Simulation summary

At the r2SCAN+D3(BJ)-ATM level, a sheet of Bi4Sb2S2Te7 shows a calculated largest eigenvalue gap in the neighborhood of the Fermi level of 1.049 eV and a calculated occupied-unoccupied gap of 1.049 eV.

At the r2SCAN level, S substituting for O (SO) (site 2 of 2) in 6H-BaRuO₃ (#194) (1 in 18) shows an energy of substitution of 3.11 eV.

At the r2SCAN level, Cu₂TlInS₄ (#82) shows a calculated largest eigenvalue gap in the neighborhood of the Fermi level of 0.215 eV and a calculated occupied-unoccupied gap of 0.000 eV.

According to rVV10, In substituting for Ge (InGe) (site 2 of 2) in Sn₂Ge₄Te₇ (#166) (1 in 16) has an energy of substitution of -0.37 eV.

At the AM05 level, a neutral native C interstitial (Cᵢ) in Ti₂CSi (#194) (32-atom cell) shows a N(E) within ~0.4 eV of E_F of 0.353 states/eV per atom.

At the r2SCAN level, S substituting for O (SO) (site 2 of 3) in RbTaP₂O₈ (#12) (1 in 24) shows an a-axis lattice constant of 8.703 Å, a cell parameter along the b axis of 5.243 Å, a c of 8.649 Å, a d_avg (doped site to nearest atom) of 1.932 Å and a volumetric strain based on volume per atom of 3.511 %.

According to PBEsol, a (1 0 0)-oriented surface of TbPd₂Ge₂ (#139) (8.4 Å film) has a WF of 4.22 eV.

According to rVV10, ScOBr (#59) (remark: doubtful) has a hole effective mass (harmonic mean over directions) of 1.589 m_0.